Calculated properties

Fm-3m CoSi2(110) on Amm2 BaTiO3(100) / r2SCAN+rVV10 with HSE06 band edges (remark: this method failed a lab check: a barrier's change between two metals on one substrate) / n-type Schottky barrier: 0.34 eV / p-type Schottky barrier: 3.17 eV
Fm$\bar{3}$m TiN(100) deposited on I$\bar{4}$2d MgGeAs$_{2}$(001) / r2SCAN+rVV10 (remark: this method failed a lab check: work of separation) / work of separation per unit area: 1.10 J m⁻²
ZnSe/Zn$_{0.4375}$Mg$_{0.5625}$S$_{0.5625}$Te$_{0.4375}$ interface (substrate: ZnSe(001)) / HSE06 + SOC / conduction-band offset (second layer minus the first layer): 0.491 eV / valence-band offset (first layer minus the second layer): -0.530 eV / calculated energy gap of the first layer: 2.323 eV / calculated energy gap of the second layer: 2.284 eV
crystalline NbAlN$_{2}$/ZrO$_{2}$ stack, with 4.5 interfacial O atoms per nm² / r2SCAN with HSE06 band edges (remark: a learned potential made the glass; doubtful) / p-type Schottky barrier: 3.774 eV
SnS/MoSSe bilayer / HSE06 with r2SCAN's spin-orbit shift / calculated energy gap of the bottom layer: 1.938 eV / calculated energy gap of the top layer: 2.126 eV
C2/m NbAs$_{2}$(20$\bar{1}$)/Fm$\bar{3}$m MgO(100) contact / r2SCAN+rVV10 with HSE06 band edges (remark: this method failed a lab check: a barrier's change between two metals on one substrate) / n-type Schottky barrier: 4.95 eV / p-type Schottky barrier: 1.74 eV
Cmcm VB(010) deposited on Pnma LaYO$_{3}$(001) / r2SCAN+rVV10 / shortest interatomic distance across the interface: 1.84 angstrom
Sr$_{x}$Pb$_{1-x}$HfO$_{3}$ (x = 0.5)/SrSnO$_{3}$ interface (substrate: PrScO$_{3}$(001)) / a dielectric-dependent hybrid + SOC / valence-band offset (first layer minus the second layer): 1.455 eV / calculated energy gap of the first layer: 4.147 eV / calculated energy gap of the second layer: 4.331 eV
Cu(001)/LiTaO$_{3}$(10$\bar{1}$0) interface / r2SCAN+rVV10 with HSE06 band edges / n-type Schottky barrier: 1.36 eV
P4$_{2}$/mnm RuO$_{2}$(110) deposited on R$\bar{3}$m Sb$_{2}$Te$_{3}$(0001) / r2SCAN+rVV10 / shortest interatomic distance across the interface: 2.18 angstrom / interface dipole (ID): 0.77 eV
Os on InGaAs$_{2}$(110) / r2SCAN with HSE06 band edges (remark: this method failed a lab check: a barrier's change between two contacts on one III–V crystal; this method failed a lab check: a barrier's change between two nitrides or other such compounds on Si or Ge) / n-type Schottky barrier: -0.57 eV / p-type Schottky barrier: 1.09 eV
R-3m Ca2Pt3O8(0001) on R-3 MgPSe3(0001) / r2SCAN+rVV10 with HSE06 band edges / valence-band offset (film minus the substrate): 1.26 eV / conduction-band offset (film minus the substrate): 1.22 eV
F-43m ZnS(110) on Fd-3m Lu2Sn2O7(110) / r2SCAN+rVV10 / work of separation per unit area: 0.90 J m⁻² / shortest interatomic distance across the interface: 2.00 angstrom / interface dipole (ID): 1.10 eV
4H-SiC with a Mg$_{0.5}$Si$_{0.5}$O$_{1.29}$N$_{0.14}$ overlayer / dielectric-dependent PBE0 (remark: a learned potential made the glass) / calculated insulator band gap: 6.702 eV
R$\bar{3}$m Sr$_{2}$NI(10$\bar{1}$4) deposited on P6$_{3}$/mmc WSe$_{2}$(0001) / r2SCAN+rVV10 / work of separation per unit area: 0.36 J m⁻² / shortest interatomic distance across the interface: 3.33 angstrom / interface dipole (ID): -0.41 eV
CoSb on 6H-SiC(000$\bar{1}$) / r2SCAN / interfacial energy: 1.75 J m⁻²